Simulation summary

* Ac3GeZn (No. 12): DFT (r2SCAN) total magnetic moment per atom 0.13 μB/atom